Computed values

| compound | symmetry | system | method | result | experimental value |
|---|---|---|---|---|---|
| NaTbO2 | I41/amd | electrons | r²SCAN+SOC | Seebeck coefficient α for a doping density of 1e+18/cm³ at 300 K -400 μV/K; Seebeck coefficient α for a doping density of 1e+19/cm³ at 300 K -218 μV/K; Seebeck coefficient α for a doping density of 1e+20/cm³ at 300 K -100 μV/K; Seebeck coefficient α for a doping density of 1e+21/cm³ at 300 K -27 μV/K | - |
| CuAlSeS | I212121, orthorhombic | at a temperature of 600 K | r2SCAN | lattice thermal conductivity along the a axis 2.4 W/mK; κL,b 2.3 W/mK; lattice thermal conductivity along [001] 2.4 W/mK | - |
| CaZrO3 | R-3 | at 300 K | r2SCAN | lattice thermal conductivity along the a axis 11 W/mK; κL,b 11 W/mK; lattice thermal conductivity along [001] 8.3 W/mK | CaZrO3 (Pnma): thermal conductivity = 4.6 W/(m K) (commercial dielectric ceramic grade) |
| C10H10LiNO3 | C2, monoclinic | n-type carriers | HSE06+SOC | Seebeck coefficient α for a doping density of 1e+18/cm³ at 600 K -756 μV/K; Seebeck coefficient α for a doping density of 1e+19/cm³ at 600 K -557 μV/K; Seebeck coefficient α for a doping density of 1e+20/cm³ at 600 K -358 μV/K; Seebeck coefficient α for a doping density of 1e+21/cm³ at 600 K -150 μV/K | - |
| Tl4PbI6 | Pbam, orthorhombic | - | r²SCAN and r²SCAN+rVV10 | optical permittivity ε_opt 6.24; ε_ion 14.0; refractive index 2.50; double refraction 0.013; electronic zero-frequency reflectivity R(0) 0.183; electronic polarizability volume 64.9 Å³ per formula unit | - |
| Hf8C5N3 | R-3m | - | r2SCAN | highest phonon frequency ω_max 692 cm-1; average phonon frequency 348 cm-1; Debye temp. (from avg. phonon frequency) 668 K; width of the largest phonon bandgap 198 cm-1; zero-point energy (ZPE) 64.7 meV/atom; specific heat capacity at constant volume cV (T = 298 K) 0.200 J/g·K | - |
| PdTi2S6 | P-1, triclinic | - | r²SCAN+rVV10 | average on-site force constant of Pd 196 N/m; average on-site force constant of Ti 208 N/m; average on-site force constant of S 150 N/m | - |
| Li10B14O25Cl2 | F23, cubic | n-type carriers | HSE06+SOC | Seebeck coefficient α for a doping density of 1e+18/cm³ at 300 K -531 μV/K; Seebeck coefficient α for a doping density of 1e+19/cm³ at 300 K -335 μV/K; Seebeck coefficient α for a doping density of 1e+20/cm³ at 300 K -153 μV/K; Seebeck coefficient α for a doping density of 1e+21/cm³ at 300 K -17 μV/K | - |
| cubic K2Sn2O3 | - | - | r2SCAN | K root mean square displacement (1D RMSD) at 0 K 0.061 angstrom; Sn root mean square displacement (1D RMSD) at 0 K 0.038 angstrom; O root mean square displacement (1D RMSD) at 0 K 0.072 angstrom | - |
| BaIn(BF4)F2 | P1, triclinic | - | r²SCAN+rVV10 | average Ba vibrational frequency ωav 97 cm-1; average In vibrational frequency ωav 79 cm-1; average B vibrational frequency ωav 902 cm-1; average F vibrational frequency ωav 302 cm-1 | - |
| TmBi2O4I | P4/mmm, tetragonal | - | r2SCAN | optical permittivity ε_opt 5.92; ε_ion 18.1; refractive index 2.43; double refraction 0.169; electronic zero-frequency reflectivity R(0) 0.174; electronic polarizability volume 21.6 Å³ per formula unit | - |
| Sr2Pt3O8 | R-3m, rhombohedral | - | r2SCAN | optical permittivity ε_opt 5.13; ε_ion 3.63; refractive index 2.27; double refraction 0.548; electronic zero-frequency reflectivity R(0) 0.150; electronic polarizability volume 25.7 Å³ per formula unit | - |